DFT results

Formula  Space group  System  Method  Result
Hg₂CdSe₂S  Cmc2₁  -  r²SCAN+rVV10  modulus of rigidity 13 GPa; E 37 GPa
ZnCo2O4  Fd-3m  temperature: 300  DFT-r2SCAN  r2SCAN BTE lattice thermal conductivity along c at room temperature 57.78 W m-1 K-1
Ir₁₁Zn₆B₅  Pmm2  -  time-dependent r²SCAN  main EELS peak energy (TDDFT) 27.9 eV
ScZr₂Ga₂  P4/mbm  (301) face  DFT-r2SCAN  surface energy σ 1.8 J m⁻²
HoFeCo  Imma  plane: (0 1 1), along: 1 0 0  DFT-r2SCAN  ideal shear stress τ_max 13.6 GPa; γ at τ_max 55 %
Ba3Mo2O9  R-3c  -  HSE06, of the electrons alone, at long wavelengths  birefringence δ 0.033; refractive index n 1.968
Sr₃Y₄O₉  R32  -  DFT-r2SCAN  bulk modulus B_0 118 GPa
TiV₂O₇  Pa3̄  -  DFT-HSE06  net spin moment 0.0 Bohr magnetons per atom